AgHgSI (P2$_{1}$2$_{1}$2$_{1}$) by r2SCAN+rVV10 => magnetic moment per atom 0.00 μB per atom
Be8BCl3F16 (Imm2) by r²SCAN => magnetic moment per atom 0.00 μB per atom
Cs3Bi7O9Te3 (P-3) by r²SCAN => magnetic moment per atom 0.00 μB per atom
PtGa$_{15}$RhSn$_{7}$O$_{40}$ (P1) by r2SCANh => magnetic moment per atom 0.00 μB per atom